DFT results

MgCaOS [Pm, no. 6], Pm configuration, 67% heteroatomic pairs / DFT-PBEsol (remark: doubtful: the cells may differ in a second way, such as a distortion that only some of them made, so their differences needn't come from the stated change) / calculated band-gap energy: 2.36 eV
Ta5WN3 [Cm] / PET-OMAD-S (machine-learned potential) / atomic volume: 12.9 Å^3/atom
ordered Cs0.5Li0.5AuCl3 [I-4m2, no. 119], under 1.5 GPa pressure / vdW-DF-cx / calculated band-gap energy: 0.00 eV
NbZr2Hf2N5 [Cm, no. 8] / DFT-PBEsol / calculated band-gap energy: 0.00 eV
ordered Hf0.5Zr0.5Se2 [C2/m, no. 12], [010], [001] shear strain component = +2.25% / PBE0@PBE (remark: doubtful: the step to a band edge, which was taken from another method's bands, may not hold here) / calculated direct gap Eg,dir: 1.512 eV
GaInTe3 [Cc, no. 9] / DFT-PBE / Ga-site bond length averaged over the 5 nearest neighbours: 2.918 Å
Sn3ScSi4 [Pm-3m, no. 221], -0.75% (001) biaxial strain / GFN1-xTB (tight binding) / atomic volume: 17.6 Å^3/atom
TaMoSe4, freestanding sheet / DFT-PBE / density of states within about 0.2 eV of the Fermi energy: 0.580 states/eV per atom
Hf3Sn2Se6Te4 [P3m1] / vdW-DF / density of states within about 0.4 eV of the Fermi energy: 0.281 states/eV per atom
Ga2AlBN4 [Cm] / DFT-r2SCAN / average electron effective mass: 0.31 m_0
rutile-type ZrO2 [P42/mnm], -1% biaxial strain in the (001) plane / MACE-MPA-0+D3(BJ) (machine-learned potential) / E_strain: 2.584 meV per atom / average in-plane stress (tensile positive): -3.183 GPa
4H-Ag [P63/mmc], started as P63/mmc / WC / density of states within about 0.2 eV of the Fermi energy: 0.280 states/eV per atom